r2SCAN molecular dynamics run on Si(100)-(2×1), with one Cl on each dimer atom, then modified (Cl replaced by F: 6.8 per nm²), recoil ejection of SiF from the surface, kick along the outward normal to the group SiF as a whole, which has 3 Si-Si bonds to the surface and whose Si lies 1.51 Å below the highest atom, 1.18 nm² cell at 0 K, one trajectory after a recoil of 8.553 eV finished: outward normal displacement Δz of SiF at 8.97 fs = 0.52 angstrom, outward normal displacement Δz of SiF at 18.76 fs = 1.03 angstrom, outward normal displacement Δz of SiF at 30.52 fs = 1.52 angstrom, outward normal displacement Δz of SiF at 45.05 fs = 2.03 angstrom, outward normal displacement Δz of SiF at 60.56 fs = 2.51 angstrom, outward normal displacement Δz of SiF at 79.95 fs = 3.05 angstrom